When Ca2IrH5 (calcium iridium hydride) (space group I4mm) is calculated with N12-SX, the conduction-band effective mass is 0.58 m0.